Computed values

Crystal; Space group; Case; Theory; Remark; Result
D019 Ti3In; -; -; HSE12s; -; density of states within about 0.4 eV of the Fermi level 0.766 states/eV per atom
Cr23C6; Fm-3m, cubic; Mn-on-Cr substitution (Mn_Cr) (3-fold site), substitution level 1/23; r2SCAN+rVV10; -; substitution energy 0.07 eV
B4PAs2Sb (010); Cm, monoclinic; 8.5 Å slab; HSE06; -; electron affinity 4.52 eV
RuCo2Ni3Al6; Pmm2; -; HSE06; -; calculated band gap 0.00 eV
Pd11In5; P2/m, monoclinic; neutral vacant Pd site (Va_Pd) (site 6 of 7), 32-atom supercell; HISS; -; density of states within about 0.4 eV of the Fermi level 0.206 states/eV per atom
Pd5AuIn2; I4/mmm, tetragonal; neutral vacant Pd site (Va_Pd) (next to 2 Au, 4 In and 6 Pd), vs. pure elements, 32 atoms/cell; HSE06; doubtful: it includes the strain energy of another functional's geometry; defect formation energy 1.44 eV
Ba3Ta4O12; Im-3m, cubic; Bi-on-Ta substitution (Bi_Ta), substitution level 1/8; HISS; -; density of states within about 0.4 eV of the Fermi level 0.078 states/eV per atom
KNa2YCl6; R3, rhombohedral; O-on-Cl substitution (O_Cl) (site 1 of 2), substitution level 1/18; HSE06; -; "lattice constant a 7.197 Å; lattice constant c 19.28 Å; mean distance from the doped site to its 4 nearest neighbours 2.777 Å; change in volume per atom -1.296 %"
Mg2NbIr; F-43m, cubic; -; r2SCAN; -; hole mass (harmonic mean over directions) 0.478 m_e
LiNbO2; P6_3/mmc, hexagonal; -; PBEsol; -; "calculated widest gap near the Fermi level 1.664 eV; calculated gap between filled and empty levels 1.664 eV"
Sc6Se2S3; C2/m, monoclinic; -; MVS; -; density of states within about 0.4 eV of the Fermi level 0.498 states/eV per atom
Au4Zn3In; Pmma, orthorhombic; Al-on-In substitution (Al_In), substitution level 1/4; HSE06; -; density of states within about 0.4 eV of the Fermi level 0.210 states/eV per atom
SrPt3P; C2/m, monoclinic; neutral vacant Sr site (Va_Sr), vs. pure elements, 30 atoms/cell; PET-OMat-S (machine-learned potential); -; defect formation energy 3.71 eV
ordered K0.8Na0.2At; R-3m, rhombohedral; -; HSE06; -; energy of formation -1.67 eV per atom
ilmenite-type ZnGeO3; -; Mn-on-Ge substitution (Mn_Ge), substitution level 1/8; r2SCAN; -; "net spin moment of the cell 3 μB; largest spin moment on one atom 2.633 μB"
ScAuAg; -; (110) film, thickness of about 7 Å, with substitution of the outermost Ag by Cu; AM05; -; calculated band gap 0.00 eV